Simulation summary

crystal  system  method  remark  result
amorphous ternary oxide containing indium and gallium in a mole ratio of 2 to 1  In atom (bonded to 6 O; 2.65 Å from the defect) at an O vacancy holding two H (charge +2; as one H on metal and a hydroxyl; the missing O was bonded to 1 In and 2 Ga; nearest metals Ga at 2.0 Å, Ga at 2.1 Å, In at 2.4 Å, In at 3.0 Å and Ga at 3.7 Å)  HSE06 on r²SCAN geometries  such values missed their lab check, which had only other elements; a learned potential made the glass  ¹¹⁵In quadrupole coupling C_Q (eQV_zz/h) 266 MHz
amorphous In-Ga oxide (In:Ga = 3:1)  In atom (bonded to 6 O; 3.71 Å from the defect) at an O vacancy (charge +2; the missing O was bonded to 3 In and 1 Ga; nearest metals In at 2.2 Å, Ga at 2.2 Å, In at 2.3 Å, In at 2.5 Å and In at 3.3 Å)  HSE06 on r²SCAN geometries  such values missed their lab check, which had only other elements; a learned potential made the glass; the structure isn't a minimum in HSE06  ¹¹⁵In quadrupole coupling C_Q (eQV_zz/h) 197 MHz
amorphous ternary oxide containing indium and zinc in a mole ratio of 2 to 1  In atom (bonded to 5 O; 3.64 Å from the defect) at interstitial H (charge +1; as a hydroxyl; nearest metals Zn at 2.4 Å, In at 2.6 Å, Zn at 2.8 Å, In at 2.9 Å and In at 2.9 Å)  r2SCAN meta-GGA  such values missed their lab check, which had only other elements; a learned potential made the glass  ¹¹⁵In quadrupole coupling C_Q (eQV_zz/h) 343 MHz; η (EFG) 0.33
amorphous mixed oxide of indium, gallium and zinc in the atomic proportions 3:2:1  In atom (bonded to 6 O; 3.78 Å from the defect) at interstitial H (charge -1; as H on metal; nearest metals In at 1.8 Å, In at 2.2 Å, Ga at 3.0 Å, Zn at 3.6 Å and In at 3.7 Å)  r2SCAN meta-GGA  such values missed their lab check, which had only other elements; a learned potential made the glass; usually not the lowest form at this charge; includes a lasting rearrangement of the glass  ¹¹⁵In quadrupole coupling C_Q (eQV_zz/h) -325 MHz; η (EFG) 0.32
amorphous InGaZnO4 (cooled at 270 K/ps)  In atom (with a share of the trapped electrons; neighbours O at 2.14, 2.24, 2.25 and 2.29 Å; nearest metal Ga at 2.77 Å; 2.11 Å from the defect) at an O vacancy holding one H (charge -1; as H on metal; the missing O was bonded to 1 In, 1 Ga and 2 Zn; nearest metals Ga at 1.7 Å, Zn at 1.9 Å, In at 2.1 Å, Zn at 2.2 Å and Zn at 3.4 Å)  r2SCAN meta-GGA  such values missed their lab check, which had only other elements; a learned potential made the glass; metals trap two of the electrons, and in HSE06 such forms are almost never as stable as charge +1  ¹¹⁵In quadrupole coupling C_Q (eQV_zz/h) 224 MHz; η (EFG) 0.62
amorphous ternary oxide containing indium and zinc in a mole ratio of 5 to 1  In atom (neighbours O at 2.10, 2.15, 2.21 and 2.25 Å; H at 1.83 Å; nearest metal In at 3.53 Å; 1.83 Å from the defect) at an O vacancy holding two H (charge 0; as two H on metals; the missing O was bonded to 3 In; nearest metals In at 2.0 Å, In at 2.1 Å, In at 2.2 Å, In at 3.3 Å and Zn at 3.3 Å)  LAK on r²SCAN geometries  such values missed their lab check, which had only other elements; a learned potential made the glass; the sign means little, as η is near 1  ¹¹⁵In quadrupole coupling C_Q (eQV_zz/h) 248 MHz; η (EFG) 0.91
amorphous mixed oxide of indium, gallium and zinc in the atomic proportions 2:3:1  In atom (bonded to 4 O and 1 H; to 6 O without the defect; 2.26 Å from the defect) at an O vacancy holding two H (charge +2; as one H on metal and a hydroxyl; the missing O was bonded to 2 In and 2 Ga; nearest metals Ga at 1.9 Å, Ga at 2.4 Å, In at 2.5 Å, In at 3.0 Å and In at 3.4 Å)  HSE06 on r²SCAN geometries  such values missed their lab check, which had only other elements; a learned potential made the glass  ¹¹⁵In quadrupole coupling C_Q (eQV_zz/h) -140 MHz
amorphous mixed oxide of indium, gallium and zinc in the atomic proportions 5:1:3  In atom (with a share of the trapped electrons; neighbours O at 2.08, 2.10, 2.14 and 2.25 Å; nearest metal In at 2.84 Å; 4.87 Å from the defect) at interstitial H (charge -1; as a hydroxyl; nearest metals In at 2.5 Å, In at 2.5 Å, Zn at 2.5 Å, In at 2.6 Å and In at 2.7 Å)  LAK on r²SCAN geometries  such values missed their lab check, which had only other elements; a learned potential made the glass; it may ionize in a larger cell; metals trap two of the electrons, and in HSE06 such forms are almost never as stable as charge +1; includes a lasting rearrangement of the glass  ¹¹⁵In quadrupole coupling C_Q (eQV_zz/h) -96 MHz; η (EFG) 0.71
amorphous ternary oxide containing indium and zinc in a mole ratio of 1 to 1  In atom (neighbours O at 2.16, 2.21, 2.23, 2.25 and 2.32 Å; H at 1.80 Å; nearest metal Zn at 2.98 Å; 1.8 Å from the defect) at interstitial H (charge -1; as H on metal; nearest metals In at 1.8 Å, In at 2.7 Å, Zn at 2.9 Å, In at 2.9 Å and Zn at 3.5 Å)  LAK on r²SCAN geometries  such values missed their lab check, which had only other elements; a learned potential made the glass; the structure isn't a minimum in HSE06; usually not the lowest form at this charge; the sign means little, as η is near 1  ¹¹⁵In quadrupole coupling C_Q (eQV_zz/h) 209 MHz; η (EFG) 0.97
amorphous mixed oxide of indium, gallium and zinc in the atomic proportions 10:1:1  In atom (bonded to 6 O; 3.99 Å from the defect) at an O vacancy (charge +2; the missing O was bonded to 2 In and 1 Zn; nearest metals In at 2.4 Å, Zn at 2.5 Å, In at 2.6 Å, In at 3.3 Å and In at 3.6 Å)  r2SCAN meta-GGA  such values missed their lab check, which had only other elements; a learned potential made the glass; the structure isn't a minimum in HSE06; includes a lasting rearrangement of the glass  ¹¹⁵In quadrupole coupling C_Q (eQV_zz/h) 306 MHz; η (EFG) 0.29
amorphous ternary oxide containing indium and gallium in a mole ratio of 1 to 1  In atom (bonded to 6 O; 3.56 Å from the defect) at an O vacancy holding one H (charge -1; as H on metal; the missing O was bonded to 1 In and 3 Ga; nearest metals In at 1.5 Å, Ga at 1.7 Å, Ga at 2.1 Å, Ga at 2.7 Å and Ga at 3.0 Å)  r2SCAN meta-GGA  such values missed their lab check, which had only other elements; a learned potential made the glass; metals trap two of the electrons, and in HSE06 such forms are almost never as stable as charge +1; includes a lasting rearrangement of the glass  ¹¹⁵In quadrupole coupling C_Q (eQV_zz/h) 172 MHz; η (EFG) 0.68
amorphous mixed oxide of indium, gallium and zinc in the atomic proportions 4:1:1  In atom (bonded to 5 O; to 6 O without the defect; 2.38 Å from the defect) at an O vacancy (charge 0; the missing O was bonded to 2 In, 1 Ga and 1 Zn; nearest metals Zn at 1.7 Å, Ga at 1.7 Å, In at 2.4 Å, In at 2.4 Å and Ga at 3.3 Å)  LAK on r²SCAN geometries  such values missed their lab check, which had only other elements; a learned potential made the glass; the sign means little, as η is near 1  ¹¹⁵In quadrupole coupling C_Q (eQV_zz/h) -142 MHz
am-In2O3  In atom (bonded to 5 O; 3.35 Å from the defect) at an O vacancy (charge +2; the missing O was bonded to 3 In; nearest metals In at 2.1 Å, In at 2.2 Å, In at 2.4 Å, In at 2.8 Å and In at 3.3 Å)  HSE06 on r²SCAN geometries  such values missed their lab check, which had only other elements; a learned potential made the glass  ¹¹⁵In quadrupole coupling C_Q (eQV_zz/h) 156 MHz
amorphous In-Ga oxide (In:Ga = 1:5)  In atom (neighbours O at 2.14, 2.16, 2.18, 2.18, 2.21 and 2.37 Å; nearest metal Ga at 2.97 Å; 3.99 Å from the defect) at an O vacancy (charge +2; the missing O was bonded to 3 Ga; nearest metals Ga at 1.4 Å, Ga at 2.2 Å, Ga at 2.4 Å, Ga at 3.4 Å and Ga at 3.5 Å)  r2SCAN meta-GGA  such values missed their lab check, which had only other elements; a learned potential made the glass; the structure isn't a minimum in HSE06; includes a lasting rearrangement of the glass  ¹¹⁵In quadrupole coupling C_Q (eQV_zz/h) -166 MHz; η (EFG) 0.86
amorphous ternary oxide containing indium and zinc in a mole ratio of 1 to 2  In atom (bonded to 4 O; to 5 O without the defect; 2.44 Å from the defect) at an O vacancy (charge +2; the missing O was bonded to 1 In and 3 Zn; nearest metals Zn at 2.3 Å, In at 2.4 Å, Zn at 2.8 Å, Zn at 2.9 Å and Zn at 3.0 Å)  HSE06 on r²SCAN geometries  such values missed their lab check, which had only other elements; a learned potential made the glass  ¹¹⁵In quadrupole coupling C_Q (eQV_zz/h) 186 MHz
amorphous mixed oxide of indium, gallium and zinc in the atomic proportions 3:1:1  In atom (bonded to 5 O; to 6 O without the defect; 3.93 Å from the defect) at an O vacancy holding one H (charge -1; as H on metal; the missing O was bonded to 3 In and 1 Ga; nearest metals Ga at 1.6 Å, In at 1.8 Å, In at 2.3 Å, In at 2.7 Å and In at 3.4 Å)  LAK on r²SCAN geometries  such values missed their lab check, which had only other elements; a learned potential made the glass; metals trap two of the electrons, and in HSE06 such forms are almost never as stable as charge +1  ¹¹⁵In quadrupole coupling C_Q (eQV_zz/h) 214 MHz
amorphous mixed oxide of indium, gallium and zinc in the atomic proportions 2:1:3  In atom (bonded to 5 O; to 6 O without the defect; 2.29 Å from the defect) at an O vacancy holding one H (charge +1; as H on metal; the missing O was bonded to 2 In and 2 Zn; nearest metals Zn at 2.0 Å, In at 2.3 Å, In at 2.3 Å, Zn at 3.0 Å and Zn at 3.1 Å)  LAK on r²SCAN geometries  such values missed their lab check, which had only other elements; a learned potential made the glass  ¹¹⁵In quadrupole coupling C_Q (eQV_zz/h) -147 MHz
amorphous mixed oxide of indium, gallium and zinc in the atomic proportions 1:4:1  In atom (with a share of the trapped electrons; neighbours O at 2.16, 2.21 and 2.30 Å; nearest metal Ga at 2.99 Å; 3.71 Å from the defect) at interstitial H (charge -1; as a hydroxyl; nearest metals Ga at 2.4 Å, Ga at 2.7 Å, In at 2.8 Å, In at 3.0 Å and Ga at 3.1 Å)  LAK on r²SCAN geometries  such values missed their lab check, which had only other elements; a learned potential made the glass; metals trap two of the electrons, and in HSE06 such forms are almost never as stable as charge +1  ¹¹⁵In quadrupole coupling C_Q (eQV_zz/h) -380 MHz; η (EFG) 0.62